First-principles data

| Crystal | Space group | Method | Shear modulus G [GPa] | Modulus of elasticity [GPa] |
|---|---|---|---|---|
| WMn2 | P6_3/mmc | DFT (r2SCAN) | 121 | 289 |
| Cs3InBiAs | Ima2 | r2SCAN+rVV10 | 6 | 16 |